Relaxed structures from a DFT study of an O vacancy near the interface of orthorhombic Hf0.5Zr0.5O2(100) on amorphous SiO2

They can include metastable forms and reference structures, such as a clean host or a free molecule. Learned potentials proposed many of the starting structures, and made any amorphous part.

A reaction's end (H2Hf25O173Si37Zr25, charge +2), relaxed in HSE06:
262
Lattice="11.3069 0 0 0.0483 11.343 0 0 0 25.8547" pbc="T T T"
O 9.678 7.98 0.011
O 11.186 10.261 0.048
O 2.869 6.002 0.149
O 6.734 1.067 0.175
O 4.948 7.651 0.217
O 9.3 1.884 0.288
O 0.329 6.771 0.317
O 7.258 8.844 0.264
O 4.888 4.125 0.416
O 2.44 10.917 0.373
Zr 2.416 1.827 0.938
Zr 9.108 4.116 0.936
Hf 1.083 4.962 0.915
Hf 3.548 9.274 1.01
Zr 11.286 8.59 1.18
Zr 4.64 5.845 1.267
Zr 6.821 10.691 1.264
Hf 10.454 0.599 1.425
Hf 5.914 2.775 1.359
Hf 8.222 7.392 1.394
O 4.239 1.613 1.795
O 10.902 3.715 1.846
O 8.779 10.74 1.761
O 6.577 6.201 1.873
O 1.852 8.456 1.883
O 7.686 3.326 2.436
O 2.014 3.406 2.447
O 5.32 10.098 2.407
O 0.916 1.097 2.466
O 8.877 5.609 2.593
O 4.158 7.923 2.641
O 9.903 7.93 2.554
O 6.479 1.025 2.749
O 3.22 5.589 2.652
O 11.029 10.226 2.68
O 0.707 6.151 2.943
O 5.295 4.025 3.021
O 7.485 8.674 2.98
O 9.788 1.623 3.114
O 3.007 10.76 3.052
Zr 4.589 0.511 3.598
Zr 0.251 2.853 3.595
Zr 7.044 5.111 3.633
Zr 2.421 7.321 3.578
Zr 9.259 9.698 3.698
Hf 5.641 8.591 3.941
Hf 7.946 1.813 4.011
Hf 3.422 4.072 3.995
Hf 10.299 6.3 3.993
Hf 1.243 10.897 3.962
O 3.508 1.988 4.487
O 10.34 4.247 4.532
O 5.83 6.534 4.484
O 1.267 8.803 4.498
O 8.097 11.098 4.544
O 0.514 1.296 5.045
O 5.07 10.343 5.023
O 7.303 3.562 5.07
O 2.753 5.812 5.112
O 9.572 8.094 5.051
O 1.678 3.554 5.233
O 8.467 5.833 5.229
O 3.945 8.078 5.245
O 10.708 10.387 5.248
O 6.197 1.293 5.351
O 4.685 4.262 5.716
O 0.176 6.529 5.718
O 6.96 8.82 5.702
O 2.452 11.097 5.732
O 9.176 2.033 5.765
Zr 4.565 6.332 6.245
Zr 0.098 8.624 6.202
Zr 2.313 1.812 6.27
Zr 9.117 4.086 6.273
Zr 6.859 10.884 6.268
Hf 10.391 0.649 6.577
Hf 5.857 2.885 6.644
Hf 1.359 5.131 6.637
Hf 8.112 7.412 6.567
Hf 3.624 9.677 6.557
O 6.416 6.271 7.127
O 1.918 8.54 7.118
O 4.139 1.751 7.205
O 10.937 3.971 7.188
O 8.701 10.847 7.182
O 0.833 1.153 7.63
O 9.887 7.981 7.643
O 5.374 10.235 7.626
O 7.636 3.439 7.731
O 3.132 5.664 7.688
O 4.23 7.976 7.834
O 11.114 10.217 7.759
O 1.99 3.4 7.937
O 8.762 5.711 7.856
O 6.53 1.151 7.99
O 0.738 6.269 8.345
O 9.769 1.713 8.448
O 5.259 3.978 8.415
O 7.518 8.635 8.414
O 3.08 10.81 8.387
Zr 9.363 9.705 8.746
Zr 4.741 0.639 8.935
Zr 0.189 2.887 8.947
Zr 6.931 5.239 8.912
Zr 2.449 7.432 8.858
Hf 1.241 10.86 9.145
Hf 10.201 6.41 9.195
Hf 5.571 8.704 9.181
Hf 7.927 1.989 9.295
Hf 3.428 4.061 9.328
O 1.174 8.805 9.639
O 5.703 6.643 9.669
O 10.32 4.352 9.832
H 8.176 11.248 9.764
O 3.57 1.97 9.996
H 7.605 8.842 10.105
O 0.606 1.225 10.17
O 2.735 5.843 10.249
O 9.575 8.176 10.248
O 5.241 10.461 10.241
O 10.636 10.437 10.299
O 7.32 3.712 10.404
O 8.438 5.956 10.436
O 3.882 8.229 10.507
O 6.267 1.448 10.639
O 1.63 3.55 10.618
O 7.079 8.902 10.927
O 4.68 4.33 11.031
O 11.312 6.576 11.018
O 9.174 2.175 11.097
O 2.27 10.873 11.123
Zr 4.466 6.427 11.422
Zr 0.118 8.689 11.431
Zr 2.216 1.593 11.523
Zr 9.063 4.245 11.498
Hf 10.161 0.485 11.678
Zr 6.656 11.042 11.742
Hf 1.252 5.287 11.857
Hf 8.334 7.471 11.934
Hf 5.91 3.085 12.115
O 6.396 6.378 12.149
O 1.805 8.268 12.267
Hf 3.333 9.517 12.333
O 8.489 11.123 12.304
O 10.89 3.985 12.509
O 0.358 1.51 12.679
O 3.022 5.866 12.82
O 9.956 8.164 12.923
O 10.959 10.333 12.933
O 3.479 1.028 12.973
O 8.811 5.775 13.028
O 6.076 1.285 13.146
O 4.641 7.791 13.132
O 5.161 10.428 13.114
O 7.454 3.821 13.233
O 1.931 3.341 13.274
Si 0.331 2.919 13.459
Si 6.113 7.256 13.548
O 7.296 8.311 13.478
O 4.557 3.453 13.568
Si 4.774 0.542 13.826
O 0.827 5.868 13.77
Si 10.37 9.285 14.05
Si 7.811 5.149 14.184
O 2.716 9.892 14.178
Si 2.3 6.161 14.323
Si 3.2 3.554 14.402
O 6.499 6.058 14.605
O 0.345 8.754 14.834
O 11.058 2.715 14.892
O 9.213 9.598 15.124
O 2.939 4.939 15.17
O 2.567 7.482 15.182
Si 1.906 8.964 15.214
O 4.751 0.698 15.436
O 2.877 2.389 15.472
O 8.677 4.983 15.518
O 0.354 0.303 15.982
Si 11.063 1.779 16.218
Si 4.093 1.862 16.402
O 9.514 7.352 16.437
O 9.505 1.6 16.587
O 5.056 3.17 16.552
Si 9.217 8.941 16.637
O 1.811 9.588 16.714
Si 9.408 5.772 16.755
O 10.802 5.011 17.06
Si 0.55 10.51 17.16
O 0.55 2.638 17.324
O 7.485 3.061 17.34
O 7.797 9.145 17.428
O 10.467 9.675 17.375
Si 6.035 3.583 17.779
O 3.647 1.419 17.891
Si 8.699 2.165 17.867
Si 11.084 3.812 18.133
O 8.633 5.579 18.135
O 6.099 5.157 18.167
O 0.785 0.006 18.51
O 8.111 0.919 18.684
O 9.735 3.094 18.704
Si 7.078 8.915 18.901
Si 7.333 5.812 19.031
O 5.543 2.742 19.061
O 5.465 9.056 19.178
O 0.667 4.322 19.345
O 7.315 7.384 19.305
Si 4.232 1.852 19.364
O 1.278 6.888 19.685
O 7.788 9.955 19.908
Si 8.454 0.05 19.997
O 0.577 9.364 20.044
Si 0.315 10.936 19.987
O 4.677 0.53 20.144
O 10.07 11.213 20.139
O 3.281 2.665 20.405
O 7.462 5.061 20.444
Si 1.159 5.431 20.377
O 3.091 8.702 20.411
Si 1.554 8.222 20.562
Si 4.693 8.784 20.602
O 2.622 5.098 20.939
O 1.004 0.416 21.143
O 5.073 4.357 21.23
O 7.979 0.887 21.267
O 5.206 7.44 21.35
Si 3.56 3.908 21.439
Si 4.681 0.151 21.722
Si 6.577 4.609 21.714
O 0.172 5.521 21.662
O 5.06 9.927 21.694
O 1.061 7.94 22.087
O 7.212 3.249 22.283
O 3.265 0.405 22.401
Si 7.231 1.653 22.432
O 5.744 1.041 22.548
Si 1.693 0.63 22.567
Si 0.441 6.625 22.818
O 6.497 5.762 22.852
Si 5.473 7.017 22.887
O 3.355 3.664 23.036
O 1.387 2.103 23.168
O 4.093 6.686 23.653
O 10.395 6.77 23.685
O 6.183 8.213 23.747
O 1.221 10.903 23.681
O 8.079 1.387 23.793
O 1.601 6.215 23.856
Si 2.498 2.835 24.126
Si 2.823 6.934 24.645
O 3.304 1.736 24.982
O 2.657 8.46 25.162
Si 5.89 8.675 25.241
Si 7.924 1.9 25.283
Si 10.183 6.44 25.266
Si 1.131 11.091 25.26
O 1.858 3.565 25.491
O 10.671 4.79 25.524
O 5.215 10.097 25.636
O 7.437 3.4 25.657
O 0.586 1.212 25.798
O 8.64 5.893 25.833

A reaction's end (H2Hf25O173Si37Zr25, charge +2), relaxed in HSE06:
262
Lattice="11.3069 0 0 0.0483 11.343 0 0 0 25.8547" pbc="T T T"
O 9.692 7.966 0.012
O 2.882 5.99 0.143
O 11.2 10.252 0.055
O 6.757 1.039 0.187
O 4.964 7.637 0.208
O 9.319 1.862 0.284
O 0.347 6.761 0.312
O 7.277 8.831 0.254
O 4.899 4.099 0.428
O 2.455 10.902 0.379
Zr 2.435 1.814 0.948
Zr 9.129 4.097 0.937
Hf 1.095 4.954 0.933
Hf 3.559 9.253 1.003
Zr 11.3 8.578 1.181
Zr 4.655 5.83 1.258
Zr 6.842 10.665 1.286
Hf 10.473 0.586 1.438
Hf 5.934 2.753 1.369
Hf 8.236 7.375 1.388
O 4.255 1.595 1.812
O 8.802 10.729 1.772
O 10.924 3.69 1.853
O 6.595 6.175 1.864
O 1.868 8.44 1.882
O 7.708 3.307 2.44
O 5.335 10.091 2.436
O 0.939 1.076 2.48
O 2.037 3.382 2.464
O 9.918 7.912 2.549
O 8.903 5.588 2.577
O 4.176 7.906 2.629
O 3.246 5.567 2.651
O 11.049 10.21 2.69
O 6.503 1.005 2.759
O 0.732 6.128 2.926
O 5.317 3.991 3.034
O 7.496 8.675 2.956
O 9.81 1.607 3.125
O 3.027 10.75 3.085
Zr 4.611 0.499 3.616
Zr 0.281 2.824 3.61
Zr 7.063 5.09 3.626
Zr 2.45 7.306 3.572
Zr 9.278 9.679 3.701
Hf 5.652 8.586 3.949
Hf 7.968 1.797 4.019
Hf 3.444 4.051 4.002
Hf 10.325 6.278 3.982
Hf 1.262 10.883 3.985
O 3.531 1.963 4.522
O 10.372 4.223 4.535
O 5.849 6.528 4.469
O 1.284 8.78 4.486
O 8.131 11.09 4.568
O 9.601 8.065 5.032
O 0.533 1.272 5.07
O 7.324 3.54 5.071
O 2.781 5.798 5.107
O 5.085 10.343 5.078
O 1.706 3.526 5.245
O 8.49 5.793 5.181
O 3.959 8.085 5.243
O 6.209 1.28 5.348
O 10.721 10.362 5.258
O 6.983 8.818 5.65
O 4.694 4.241 5.722
O 0.216 6.5 5.701
O 9.191 2.005 5.785
O 2.464 11.064 5.776
Zr 4.577 6.341 6.242
Zr 0.15 8.598 6.19
Zr 2.344 1.776 6.3
Zr 9.139 4.069 6.253
Zr 6.877 10.88 6.27
Hf 8.117 7.383 6.509
Hf 10.382 0.603 6.612
Hf 5.853 2.868 6.645
Hf 1.399 5.107 6.635
Hf 3.683 9.676 6.624
O 6.437 6.202 7.069
O 1.971 8.524 7.124
O 10.955 3.968 7.203
O 8.701 10.792 7.234
O 4.174 1.714 7.258
O 9.948 7.897 7.584
O 0.826 1.122 7.654
O 7.634 3.46 7.728
O 3.172 5.651 7.686
O 5.454 10.24 7.74
O 8.796 5.677 7.801
O 4.316 7.968 7.829
O 11.121 10.153 7.755
O 2.01 3.37 7.94
O 6.605 1.134 7.975
O 7.554 8.485 8.247
O 0.804 6.244 8.335
O 5.276 3.955 8.43
O 3.106 10.781 8.446
O 9.74 1.689 8.478
Zr 9.36 9.499 8.702
Zr 0.186 2.853 8.939
Zr 6.945 5.267 8.863
Zr 2.534 7.434 8.853
Zr 4.839 0.639 9.041
Hf 10.272 6.307 9.133
Hf 1.243 10.82 9.14
H 7.903 11.183 9.243
Hf 7.881 2.126 9.308
Hf 3.449 4.027 9.333
Hf 5.708 8.711 9.259
O 1.19 8.775 9.635
O 5.721 6.63 9.657
O 10.309 4.31 9.822
O 3.548 1.948 10.018
H 8.138 11.147 9.973
O 0.561 1.191 10.19
O 2.757 5.814 10.242
O 9.686 8.06 10.16
O 10.557 10.399 10.267
O 7.319 3.784 10.421
O 8.453 5.952 10.365
O 5.241 10.451 10.445
O 6.227 1.536 10.487
O 3.891 8.201 10.476
O 1.613 3.526 10.613
O 7.206 8.97 10.723
O 0.035 6.53 11.008
O 9.154 2.201 11.109
O 4.692 4.318 11.058
O 2.175 10.848 11.145
Zr 4.452 6.428 11.408
Zr 0.123 8.655 11.399
Zr 2.198 1.58 11.526
Zr 9.062 4.281 11.512
Hf 10.208 0.509 11.636
Hf 8.299 7.538 11.686
Hf 1.275 5.262 11.851
O 8.438 11.161 12.019
Hf 5.922 3.004 12.066
O 6.415 6.572 12.094
Zr 6.637 10.501 12.058
O 1.788 8.251 12.274
Hf 3.254 9.568 12.402
O 10.883 3.994 12.507
O 0.36 1.526 12.694
O 3.034 5.875 12.816
O 9.837 8.236 12.814
O 8.793 5.872 12.949
O 10.89 10.377 12.945
O 3.426 0.952 12.977
O 6.052 1.173 13.072
O 4.58 7.846 13.105
O 7.384 3.935 13.206
O 7.137 8.691 13.238
O 1.933 3.347 13.267
O 5.031 10.363 13.383
Si 0.328 2.939 13.463
Si 6.105 7.468 13.46
O 4.551 3.346 13.556
O 0.835 5.833 13.769
Si 4.743 0.577 13.857
Si 10.277 9.289 13.999
Si 7.8 5.28 14.113
O 2.532 9.911 14.194
Si 2.301 6.157 14.318
Si 3.205 3.546 14.39
O 6.605 6.354 14.543
O 0.22 8.685 14.788
O 11.043 2.75 14.892
O 2.993 4.951 15.144
O 9.111 9.592 15.075
O 2.5 7.487 15.183
Si 1.766 8.935 15.211
O 4.746 0.786 15.462
O 2.833 2.417 15.487
O 8.629 5.048 15.465
O 0.3 0.331 15.983
Si 11.027 1.815 16.215
Si 4.051 1.918 16.428
O 9.463 7.386 16.43
O 9.464 1.658 16.571
O 4.994 3.239 16.581
Si 9.131 8.966 16.608
Si 9.358 5.802 16.727
O 1.662 9.549 16.712
O 10.75 5.036 17.033
Si 0.457 10.535 17.16
O 0.514 2.667 17.326
O 7.44 3.099 17.341
O 7.705 9.158 17.389
O 10.349 9.74 17.351
Si 5.995 3.626 17.795
O 3.613 1.456 17.912
Si 8.664 2.211 17.862
Si 11.047 3.851 18.12
O 8.581 5.6 18.104
O 6.054 5.199 18.183
O 0.715 0.019 18.51
O 8.101 0.952 18.676
O 9.699 3.139 18.699
Si 7.03 8.935 18.883
Si 7.305 5.843 19.029
O 5.52 2.772 19.075
O 5.421 9.065 19.173
O 0.645 4.367 19.318
O 7.3 7.414 19.306
Si 4.216 1.875 19.381
O 1.28 6.913 19.687
O 7.752 9.984 19.869
Si 8.421 0.074 19.987
O 0.548 9.377 20.043
Si 0.276 10.948 19.999
O 4.677 0.55 20.149
O 10.032 11.222 20.17
O 3.267 2.674 20.432
O 7.447 5.078 20.435
Si 1.151 5.451 20.368
O 3.066 8.741 20.437
Si 1.533 8.245 20.571
Si 4.671 8.804 20.61
O 2.609 5.106 20.935
O 0.979 0.424 21.15
O 5.06 4.376 21.247
O 7.928 0.9 21.255
O 5.186 7.454 21.347
Si 3.548 3.924 21.456
Si 4.674 0.167 21.726
Si 6.572 4.625 21.712
O 0.164 5.534 21.652
O 5.066 9.945 21.693
O 1.036 7.956 22.092
O 7.205 3.265 22.283
O 3.25 0.403 22.391
Si 7.211 1.669 22.437
Si 1.68 0.633 22.571
O 5.72 1.066 22.565
O 6.506 5.785 22.843
Si 0.437 6.628 22.816
Si 5.471 7.03 22.882
O 3.341 3.678 23.051
O 1.384 2.103 23.181
O 4.099 6.681 23.65
O 10.394 6.754 23.688
O 6.178 8.23 23.737
O 1.222 10.901 23.688
O 8.072 1.39 23.788
O 1.607 6.217 23.842
Si 2.499 2.83 24.139
Si 2.828 6.923 24.641
O 3.312 1.726 24.984
O 2.668 8.45 25.159
Si 5.903 8.67 25.241
Si 7.937 1.879 25.289
Si 10.196 6.424 25.269
Si 1.145 11.083 25.269
O 1.871 3.553 25.51
O 10.691 4.777 25.534
O 7.45 3.378 25.668
O 5.227 10.086 25.657
O 0.605 1.202 25.812
O 8.654 5.875 25.827
